First-principles data

At the r2SCAN molecular dynamics level, the recoil ejection of Mo from the surface of bare Mo(211) (kick along the outward normal to the Mo atom, which has 12 Mo-Mo bonds to the surface and lies 1.05 Å below the highest atom, 0.97 nm² cell at 0 K, one trajectory after a recoil of 9.333 eV) shows a kinetic energy of the molybdenum atom's motion normal to the surface at 107.24 fs into the trajectory of 2.57 eV, a kinetic energy of the molybdenum atom's motion normal to the surface at 132.96 fs into the trajectory of 1.74 eV, a kinetic energy of the molybdenum atom's motion normal to the surface at 164.48 fs into the trajectory of 1.14 eV, a kinetic energy of the molybdenum atom's motion normal to the surface at 200.41 fs into the trajectory of 0.79 eV and a kinetic energy of the molybdenum atom's motion normal to the surface at 242.41 fs into the trajectory of 0.60 eV.